Computed values

initially bare TiN(100), then modified (N replaced by 2 O: 5.6 per nm²), recoil ejection of O from the surface, primary knock-on atom O, 0.02 Å deeper than the outermost atom, 2 O–Ti bonds to the slab, directed along the normal toward vacuum, 0.71 nm² cell, 0 K
functional: r2SCAN molecular dynamics
remark: not checked against measurements
estimated outward translational energy of the desorbed O atom after a recoil of 11.93 eV: 1.12 eV